Calculated properties

TASK on r²SCAN geometries run on Ge (Fd-3m) with In on 0.781% of the Ge sites (3.4×10²⁰ cm⁻³), periodic array of neutral dopants, at the undoped r2SCAN lattice, no spin-orbit coupling, conduction band edge taken at L (remark: the same calculation in HSE06 missed its lab check; the band edge that is followed isn't the host's outermost in this method) finished: calculated shift in bandgap energy from the undoped to the doped crystal (host-like band edges) = -0.059 eV
optB88-vdW//rev-vdW-DF2 run on the reaction cyclo[CCCHCHCHCH]* → CCHCHCHCHC* on Ru/Si-terminated CsCl-type RuSi(110) (remark: not checked against measurements) finished: ΔE_rxn (species adsorbed separately) = 0.64 eV